C<sub>12</sub>H<sub>22</sub>CoN<sub>4</sub>O<sub>6</sub> (P-1) was studied in r²SCAN+rVV10, where its E<sub>form</sub> equals -0.42 eV/atom.
PuZnPN (R-3m) was studied in HSE, where its calculated energy gap equals 0.00 eV.